Computed values

barium metatantalate (BaTa2O6) [P4/mmm, #123] by r2SCAN → E_hull 56 meV atom⁻¹, cohesive energy 7.12 eV atom⁻¹, crystal density 7.77 g/cm^3, formation enthalpy with spin-orbit coupling -3.223 eV atom⁻¹ [observed: BaTa2O6 (hexagonal, P6/mmm): density = 7.65 g/cm³ (experimental density)]
LaYRu2Si2 (lanthanum yttrium ruthenium silicide) [P4mm, #99] by r2SCAN → ε_1 at 633 nm 5.7, imaginary part of the dielectric constant at a wavelength of 633 nm 16
CaRh2In5 intermetallic [Immm, #71] by r2SCAN → ε_1 at 633 nm -7.8, imaginary part of the dielectric constant at a wavelength of 633 nm 19
Ag3ZnAl3 intermetallic [R3m, #160] by r2SCAN → V/N 17.1 Å³ per atom
Ra2SrSc2O6 [I4/mmm] by r2SCAN → V/N 16.6 Å³ per atom
Rb2UOCl5 [I4mm, #107] by r2SCAN+U → absolute value of the spin moment μ_S at the U site (SOC included) 0.73 μ_B, total spin magnetic moment with spin-orbit coupling 0.94 μB per formula unit
Sr2MgWN4 (strontium magnesium tungsten nitride) [Pmmn, #59] by r2SCAN → energy offset between the first and second valence bands 0.00 eV
K2ScNpSe4 (potassium scandium neptunium selenide) [P2/m, #10] by r2SCAN+rVV10 → first-neighbor distance r(Sc–Se) 2.76 Å, first-neighbor distance r(Np–Se) 2.92 Å, first-neighbor distance r(K–Se) 3.21 Å
CrPt2Sn4 [R-3m] by r2SCAN → V/N 21.6 Å³ per atom
Zr3AlC2 MAX phase by r2SCAN → DOS at the Fermi level 0.26 per eV per atom
Sc4CoPd2 intermetallic [R-3m, #166] by r2SCAN → magnitude of the Pd quadrupole coupling constant 30.6 MHz, Pd NQR frequency ν_NQR (highest line) 9.16 MHz
Y2CoIrAl [Imm2] by r2SCAN → Al 3p orbital occupancy per atom 2.4, E_F-referenced center of mass of the occupied Al 3p partial DOS -2.70 eV